| Compound | Space group | System | Theory | Remark | Result |
|---|---|---|---|---|---|
| BiB2O4F | P32 | interstitial O | DFT-HSE06 | - | ε(2+/+) − Ev 0.68 eV; Ec − ε(2+/+) 5.27 eV; ε(+/0) − Ev 1.24 eV; Ec − ε(+/0) 4.71 eV; ε(0/2−) − Ev 3.22 eV; Ec − ε(0/2−) 2.73 eV |
| CuGa3P2Se2 | P-4m2 | (114) surface, ending in CuGa3P2Se2 over CuGa3P2Se2 | DFT-r2SCAN | - | directionally averaged tensile surface stress 0.6 N/m |
| digallium tritelluride (Ga2Te3) | Cc, monoclinic | Si atom occupying a Ga lattice site (Si_Ga), crystallographic site 4a located at 0.03, 0.25, 0.5 | r2SCAN+rVV10 with HSE06 band edges | further charges may be stable | ε(+/−) − Ev 0.98 eV; Ec − ε(+/−) 0.36 eV |
| CaTa2O(P4O13)(P2O7) | C2/m, monoclinic | N atom occupying an O lattice site (N_O), 8j site at (0.09, 0.38, 0.97), most favorable growth conditions for the defect | r2SCAN with HSE06 band edges | - | ΔEf(q = +1) with the Fermi energy at the VBM 1.84 eV; ΔEf(q = 0) with the Fermi energy at the VBM 2.79 eV; ΔEf(q = -1) with the Fermi energy at the VBM 4.61 eV |
| KNaLaNbO5 | P4/nmm, tetragonal | small hole polaron | DFT-r2SCAN | - | self-trapping energy 0.96 eV; level energy relative to the VBM (E − E_VBM) 2.63 eV; strain energy of the distorted lattice 1.67 eV |
| ordered Hg0.5Zn0.5S | P-4m2, tetragonal | (112)-oriented surface, terminated by S over HgZn, from the bulk band edges | DFT-r2SCAN | - | CBM depth below vacuum 5.0 eV |
| BeGeP2 | I-42d | Be on Ge's site | r2SCAN with HSE06 band edges | further charges may be stable | ε(−/2−) − Ev 0.26 eV; Ec − ε(−/2−) 1.36 eV |
| apatite-type Ba5Mn3O12F | - | (0001)-oriented surface, terminated by half a layer of Ba over 3 O, from the bulk band edges | r2SCAN+U | - | CBM depth below vacuum 2.1 eV |
| cubic Laves phase SrPd2 | - | (110)-oriented surface, terminated by half a layer of Pd over SrPd | DFT-r2SCAN | - | E_surf 1.2 J m⁻² |
| L10 MnPd | P4/mmm | (001) surface, ending in half a plane of Mn over Pd | DFT-r2SCAN | - | electron work function 3.9 eV |
| PbOsO3 | Fd-3m, cubic | isolated Ti impurity | DFT-r2SCAN | it replaces Os | enthalpy of solution at saturation -0.03 eV; solute-induced volume change 1.0 Å³ per solute atom |
| Cu2InAlTe4 | I-4 | interstitial H, in the growth that favours it most | r2SCAN+rVV10 with HSE06 band edges | - | ΔEf(q = +1) with the Fermi energy at the VBM 1.39 eV; ΔEf(q = 0) with the Fermi energy at the VBM 2.18 eV; ΔEf(q = -1) with the Fermi energy at the VBM 2.42 eV |